First-principles data

α-cristobalite SiO₂(101) surface with 4.9 single silanols/nm², etch step (*O)3SiF + H2O(g) → (*O)2SiF(OH) + *OH (H2O breaking the Si-O back bond; biaxially strained by -2%), 1.57 nm² supercell by transition-state theory on HSE06-D3(BJ)//r2SCAN+rVV10 with a ωB97M-V cluster correction (remark: r2SCAN+rVV10 missed its lab check on barriers; a higher saddle may lie on the way) -> log10 of the rate of crossing the barrier in s⁻¹ (from the gas at 1 Torr, per free site, 25 °C) -18.7, log10 of the rate of crossing the barrier in s⁻¹ (from the gas at 1 Torr, per free site, 250 °C) -9.9, log10 of the rate of crossing the barrier in s⁻¹ (from the gas at 1 Torr, per free site, 600 °C) -5.1, log10 of the rate constant of crossing the barrier in s⁻¹ (from the adsorbed state, 25 °C) -18.5, log10 of the rate constant of crossing the barrier in s⁻¹ (from the adsorbed state, 250 °C) -5.5, log10 of the rate constant of crossing the barrier in s⁻¹ (from the adsorbed state, 600 °C) 1.3